First-principles data

crystal; space group; system; theory; remark; result
step in which adsorbed CH2NCCH and adsorbed O react to give adsorbed CHCNCH and adsorbed OH on Ru(10-11); -; -; rev-vdW-DF2; this method missed its lab check; activation barrier from the separately adsorbed reactants 1.96 eV
amorphous In-Zn oxide (In:Zn = 1:1); -; "Zn atom (bonded to 4 O; 3.43 Å from the defect) at an O vacancy holding one H (charge +1; as H on metal; the missing O was bonded to 4 In; nearest metals In at 2.1 Å, In at 2.1 Å, In at 2.4 Å, In at 2.5 Å and In at 3.6 Å)"; r2SCAN; "such values missed their lab check; a learned potential made the glass"; "quadrupole coupling C_Q of ⁶⁷Zn 13.9 MHz; field-gradient asymmetry η 0.62"
gas-phase reaction Ru(acac)3 + NH3 → Ru(NH2)(acac)2 + Hacac; -; acac: acetylacetonato; ωB97M-V//PBE0-D3(BJ); not checked against measurements; "reaction enthalpy at 298 K 134.1 kJ/mol; Gibbs energy of reaction at 298 K and 1 bar 116 kJ/mol; Gibbs energy of reaction at 500 K and 1 bar 103 kJ/mol; Gibbs energy of reaction at 700 K and 1 bar 89 kJ/mol"
TiN(100) (clean surface); -; reaction Ru(EtCp)(dmpd) → Ru(dmpd)* + EtCp* (Ru(EtCp)(dmpd) = (2,4-dimethylpentadienyl)(ethylcyclopentadienyl)ruthenium), 1.16 nm² cell; r2SCAN+rVV10; crowded by its periodic images; "Ru-C distance at the transition state (a bond that the reaction breaks, shortest of 5) 2.16 Å; Ru-C distance at the transition state (a bond that the reaction breaks, longest of 5) 3.58 Å; lower bound on the transition state's imaginary frequency 47 cm-1"
reaction Ni(CH2CHCH2)(Cp)* → Ni(CH2CHCH2)* + (Cp)* on Al/Ni-terminated NiAl(110) precovered with 2.1 CH2CHCH2 per nm²; -; 0.94 nm² cell; harmonic transition-state theory on RPBE//rev-vdW-DF2; "a lower path may have been missed; DFT didn't follow the whole path; may be too fast, as any rise to the separated fragments isn't counted"; log10 of the reaction probability per collision from the gas (300 °C, if the layer doesn't block it) -20.2
LuNiPb intermetallic; P-62m, No. 189; r2SCAN structure; PBEsol; -; mean Fermi velocity 4.79 ×10⁵ m/s
gaseous Ge2H4; -; name: digermene; ωB97M-V//ωB97X-D3(BJ); -; "change in the cation's energy on relaxing from the neutral's geometry -0.30 eV; change in the anion's energy on relaxing from the neutral's geometry -0.91 eV"
gas-phase DEA reaction SnCl3(OCH2CF3) + e⁻ → SnCl2(OCH2CF3)⁻ + Cl; -; -; B2GP-PLYP-D3(BJ)//ωB97X-D3(BJ); not checked against measurements; thermochemical threshold energy at 0 K -0.73 eV
amorphous In-Ga mixed oxide with a molar In-to-Ga ratio of 3:1; -; "In atom (bonded to 6 O; 2.49 Å from the defect) at interstitial H (charge -1; as a hydroxyl; nearest metals In at 2.5 Å, In at 2.5 Å, In at 2.8 Å, In at 3.0 Å and In at 3.1 Å)"; HSE06 on r2SCAN geometries; "such values missed their lab check, which had only other elements; a learned potential made the glass; it may ionize in a larger cell; metals trap two of the electrons, and in HSE06 such forms are almost never as stable as charge +1; includes a lasting rearrangement of the glass"; quadrupole coupling C_Q of ¹¹⁵In -211 MHz
InGaZnO4 (amorphous, low density, 5.53 g/cm³); -; "O atom (neighbours Ga at 1.84 Å (which has 3 O), Zn at 1.95 Å (4 O), In at 2.16 Å (6 O); 3.06 Å from the defect) at an O vacancy (charge 0; the missing O was bonded to 1 In, 2 Ga and 1 Zn; nearest metals Ga at 1.7 Å, Zn at 1.8 Å, In at 2.4 Å, Ga at 2.5 Å and Ga at 3.4 Å), 1 eV broadening, energy scale calibrated to ZnO's measured peak"; LAK with a full core hole on r2SCAN geometries; "not checked against measurements; a learned potential made the glass"; "peak cross-section of the O K-edge absorption (1st of 3 peaks) 0.67 Mb; peak cross-section of the O K-edge absorption (2nd of 3 peaks) 0.73 Mb; peak cross-section of the O K-edge absorption (3rd of 3 peaks) 0.57 Mb"
vacant O site near the boundary between non-crystalline HfO2 and non-crystalline InGaZnO4; -; 6.3 Å into the amorphous InGaZnO4 from interface 1, total charge +1, reaction: H in the O vacancy → the vacancy + H on a nearby anion; r2SCAN; "one path at one site in one model; not checked against measurements"; "forward barrier 1.35 eV; reverse barrier 1.56 eV; reaction energy (final less initial state) -0.21 eV"
reaction Ti(N(CH3)2)2(C2H5)Cl* → Ti(N(CH3)2)2(C2H4)Cl* + H* on Al-terminated Al3Ti(110); -; -; rev-vdW-DF2; further bonds break past the saddle; "C-H distance in the transition state (breaking bond) 1.65 Å; magnitude of the transition state's imaginary frequency (rigid slab) 421 cm-1; net Bader charge on the adsorbate in the transition state -1.50 e; zero-point correction to the forward barrier -0.12 eV"
atomic N adlayer on Co/Si-terminated CoSi2(110); -; 1.21 nm² cell; rev-vdW-DF2; the surface itself rearranges; "work function (4.9 per nm²) 5.10 eV; mean Bader charge per adsorbate (4.9 per nm²) -2.00 e; work function (15.7 per nm²) 5.64 eV; mean Bader charge per adsorbate (15.7 per nm²) -1.99 e"
COOH on Mo(110) with 7.1 preadsorbed F atoms per nm²; -; 1.12 nm² cell; rev-vdW-DF2; -; "shortest bond from adsorbate O to surface Mo 2.18 Å; shortest bond from adsorbate C to surface Mo 2.16 Å; longest O-C bond length within the adsorbate 1.36 Å; O-H bond length within the adsorbate 0.98 Å"
diiridium phosphide; Fm-3m, No. 225; -; r2SCAN; "not checked against measurements; the lattice has imaginary phonons at 295 K in one or more functionals"; "ballistic conductance per area (across the (001) plane) 0.794 ×10¹⁵ S/m²; ballistic conductance per area (across the (110) plane) 0.820 ×10¹⁵ S/m²; ballistic conductance per area (across the (111) plane) 0.841 ×10¹⁵ S/m²; ballistic conductance per area (mean over all planes) 0.817 ×10¹⁵ S/m²"
single Cd atom on freestanding pristine monolayer WS2 in the 1H phase; -; -; RPBE on r2SCAN+rVV10 geometries; not checked against measurements; barrier to pass through the sheet from where it lands 9.70 eV